Formula  Space group  System  Theory  Result
tetragonal PbTiO3  P4mm  interstitial Ag  HSE06  distance from the Ag atom to its nearest neighbour, O (charge +3) 1.95 Å; distance from the Ag atom to its nearest neighbour, O (charge +1) 2.31 Å
ferroelectric LiTaO3  R3c  Ag on Ta's site  r2SCAN  distance from the Ag atom to its nearest neighbour, O (charge +4) 1.96 Å; displacement of the Ag atom from the lattice site (charge +4) 0.10 Å; distance from the Ag atom to its nearest neighbour, O (charge 0) 2.00 Å; displacement of the Ag atom from the lattice site (charge 0) 0.10 Å; distance from the Ag atom to its nearest neighbour, O (charge -1) 2.01 Å; displacement of the Ag atom from the lattice site (charge -1) 0.07 Å
monoclinic zirconia  -  point defect Ag_Zr  r2SCAN  distance from the Ag atom to its nearest neighbour, O (charge +1) 1.98 Å; displacement of the Ag atom from the lattice site (charge +1) 0.62 Å